DFT (LDA) gives gallium(III) antimonide (GaSb) (+2.4% biaxial strain in the (110) plane, other dimensions held) an elastic strain energy of 11.87 meV atom⁻¹ and an avg. in-plane stress (+ = tension) of 2.852 GPa.
PET-OMat-S (machine-learned potential) gives MoCo2B4 (Immm, No. 71) (-1% uniaxial strain along [001]) an elastic strain energy of 1.371 meV atom⁻¹ and a uniaxial stress (+ tensile, − compressive) of -5.414 GPa.
rigid-ion Morse (force field) gives ordered Ba2Zr0.5Ti0.5SnO6 (I4/mmm, No. 139) (+1% biaxial strain in the (100) plane) an elastic strain energy of 2.715 meV atom⁻¹ and an avg. in-plane stress (+ = tension) of 3.087 GPa.
PET-OMat-S (machine-learned potential) gives LiScCoH5 (P4/nmm, No. 129) (-3% biaxial strain in the (001) plane) an elastic strain energy of 7.686 meV atom⁻¹ and an avg. in-plane stress (+ = tension) of -5.181 GPa.
SevenNet-0+D3(BJ) (machine-learned potential) predicts that ordered WSe1.25Te0.75 (Cm, No. 8) (+2.4% biaxial strain in the (100) plane, other dimensions held) has an elastic strain energy of 15.42 meV atom⁻¹ and an avg. in-plane stress (+ = tension) of 4.453 GPa.
SevenNet-l3i5 (machine-learned potential) predicts that Fe2NiPtB4 (Pm) (-3% biaxial strain in the (001) plane, other dimensions held) has an elastic strain energy of 30.99 meV atom⁻¹ and an avg. in-plane stress (+ = tension) of -18.77 GPa.
PBEsol+D3(BJ) gives Ga2AlAs3 (Imm2, No. 44) (+1.6% uniaxial strain along [010]) an elastic strain energy of 1.938 meV atom⁻¹ and a uniaxial stress (+ tensile, − compressive) of 1.731 GPa.
DFT-PBEsol gives InGa5SbAs5 (P3m1) (+1% biaxial strain in the (0001) plane) an elastic strain energy of 1.895 meV atom⁻¹ and an avg. in-plane stress (+ = tension) of 1.304 GPa.
MACE-MPA-0 (machine-learned potential) gives AgCuAl2 (Pmm2, No. 25) (+4.5% uniaxial strain along [001], other dimensions held) an elastic strain energy of 9.915 meV atom⁻¹ and a uniaxial stress (+ tensile, − compressive) of 4.048 GPa.
PET-OMat-S (machine-learned potential) gives Y3TaO7 (Cmcm) (-2% biaxial strain in the (001) plane) an elastic strain energy of 9.620 meV atom⁻¹ and an avg. in-plane stress (+ = tension) of -5.867 GPa.
SevenNet-l3i5 (machine-learned potential) predicts that ordered Ge1.5Si1.5N4 (P-6, No. 174) (-2% biaxial strain in the (0001) plane) has an elastic strain energy of 12.46 meV atom⁻¹ and an avg. in-plane stress (+ = tension) of -8.778 GPa.
GFN1-xTB (tight binding) predicts that h-BN (P63/mmc) (-0.8% uniaxial strain along [11-20]) has an elastic strain energy of 1.433 meV atom⁻¹ and a uniaxial stress (+ tensile, − compressive) of -6.312 GPa.
rigid-ion Morse (force field) gives Cu2ZnSnO4 (P-3m1, No. 164) (-2.4% biaxial strain in the (0001) plane, other dimensions held) an elastic strain energy of 11.92 meV atom⁻¹ and an avg. in-plane stress (+ = tension) of -6.379 GPa.
DFT-r2SCAN gives ordered Ge0.375Si0.625 (Pmm2, No. 25) (+3% biaxial strain in the (001) plane, other dimensions held) an elastic strain energy of 23.31 meV atom⁻¹ and an avg. in-plane stress (+ = tension) of 5.547 GPa.
CHGNet 0.3.0 (machine-learned potential) predicts that W2MoSi6 (C222, No. 21) (+2% biaxial strain in the (001) plane) has an elastic strain energy of 4.414 meV atom⁻¹ and an avg. in-plane stress (+ = tension) of 2.765 GPa.
GFN1-xTB (tight binding) predicts that indium monoarsenide (InAs) (+2% uniaxial strain along [111], other dimensions held) has an elastic strain energy of 2.711 meV atom⁻¹ and a uniaxial stress (+ tensile, − compressive) of 1.534 GPa.
DFT-PBE predicts that Hf2ZrNbO8 (Pmm2, No. 25) (-1.2% biaxial strain in the (010) plane) has an elastic strain energy of 2.840 meV atom⁻¹ and an avg. in-plane stress (+ = tension) of -3.490 GPa.
PET-OMAD-S (machine-learned potential) gives ReRh (P4/mmm) (+2% uniaxial strain along [110], other dimensions held) an elastic strain energy of 8.746 meV atom⁻¹ and a uniaxial stress (+ tensile, − compressive) of 9.780 GPa.
DFT-PBEsol predicts that TiMn2 Laves phase (+2% biaxial strain in the (0001) plane) (remark: doubtful) has an elastic strain energy of 10.83 meV atom⁻¹.
MACE-MPA-0 (machine-learned potential) predicts that Sc2TiBiO6 (R3, No. 146) (+0.8% biaxial strain in the (11-20) plane) has an elastic strain energy of 0.925 meV atom⁻¹ and an avg. in-plane stress (+ = tension) of 1.449 GPa.
PET-MAD-S 1.6 (machine-learned potential) predicts that BaB2ZrO6 (R-3, No. 148) (-1% biaxial strain in the (0001) plane) has an elastic strain energy of 1.486 meV atom⁻¹ and an avg. in-plane stress (+ = tension) of -1.785 GPa.
SevenNet-l3i5 (machine-learned potential) gives Hf3Mo3Sn2 (R32) (-1.2% biaxial strain in the (11-20) plane) an elastic strain energy of 3.418 meV atom⁻¹ and an avg. in-plane stress (+ = tension) of -2.454 GPa.
MACE-MPA-0 (machine-learned potential) gives B3Sb2As (Imm2, No. 44) (+0.75% biaxial strain in the (001) plane) an elastic strain energy of 0.885 meV atom⁻¹ and an avg. in-plane stress (+ = tension) of 1.114 GPa.
PET-OMat-S (machine-learned potential) predicts that layered LiNiO2 (R-3m) (+1.5% biaxial strain in the (0001) plane, other dimensions held) has an elastic strain energy of 3.734 meV atom⁻¹ and an avg. in-plane stress (+ = tension) of 4.413 GPa.
PET-OMat-S (machine-learned potential) predicts that Si8C7Ge (Pm, No. 6) (+1% biaxial strain in the (100) plane) has an elastic strain energy of 2.818 meV atom⁻¹ and an avg. in-plane stress (+ = tension) of 3.837 GPa.
SevenNet-0 (machine-learned potential) predicts that Cd2SeS (P-4m2) (+1.5% biaxial strain in the (001) plane) has an elastic strain energy of 1.514 meV atom⁻¹ and an avg. in-plane stress (+ = tension) of 0.575 GPa.
PET-OMat-S (machine-learned potential) predicts that CaCuV4O12 (P-1) (-1.5% biaxial strain in the (001) plane) has an elastic strain energy of 1.596 meV atom⁻¹ and an avg. in-plane stress (+ = tension) of -1.177 GPa.
PET-OMAD-S (machine-learned potential) gives ordered Sn0.5Ge0.5O2 (I-4m2, No. 119) (+2.4% uniaxial strain along [001], other dimensions held) an elastic strain energy of 4.855 meV atom⁻¹ and a uniaxial stress (+ tensile, − compressive) of 5.256 GPa.
rVV10 predicts that ordered W0.5Mo0.5STe (P-6m2, No. 187) (+1.6% biaxial strain in the (0001) plane, other dimensions held) has an elastic strain energy of 6.244 meV atom⁻¹ and an avg. in-plane stress (+ = tension) of 2.846 GPa.
PET-OMAD-S (machine-learned potential) predicts that ordered Hg0.8Zn0.2Te (I-4m2, No. 119) (+0.75% biaxial strain in the (110) plane) has an elastic strain energy of 0.486 meV atom⁻¹ and an avg. in-plane stress (+ = tension) of 0.290 GPa.
DFT-PBEsol gives ordered FeGe0.25Si0.75 (R3, No. 146) (-2% biaxial strain in the (0001) plane) an elastic strain energy of 13.94 meV atom⁻¹ and an avg. in-plane stress (+ = tension) of -10.04 GPa.
CHGNet 0.3.0 (machine-learned potential) gives TiFeH2 (Cmmm, No. 65) (-1.6% biaxial strain in the (001) plane) an elastic strain energy of 2.902 meV atom⁻¹ and an avg. in-plane stress (+ = tension) of -3.732 GPa.